Calculated properties

At the PBE0 level, In2AlGaP4 (Cm) (remark: doubtful: it includes the strain energy of another functional's geometry) shows a mixing energy relative to InGaP2 and InAlP2 in the Cm structure of 0.741 meV atom⁻¹.